(101)-oriented α-cristobalite SiO2 with 2.4 O–TMS and 2.4 OH surface groups per 100 Å², band of the antisymmetric Si-C stretch of CH3 bonded to Si (mixed with the rock of CH3 bonded to Si; motion of the slab's own bonds; one mode per cell) at the reacting site before the step O-H* + HfCl4 → O-HfCl3* + HCl, lateral cell size 1.6 nm² by DFT-PBEsol (remark: one of several forms of this termination) => d_avg of the bonds involved in the stretching mode 1.863 angstrom